DFT results

compound; space group; method; result
orthorhombic K24Ir8O33; Fmm2, No. 42; r²SCAN; bulk modulus 40 GPa
monoclinic YBi22CuAl8O48; Pm, No. 6; r2SCANh; net moment 0.00 μB/atom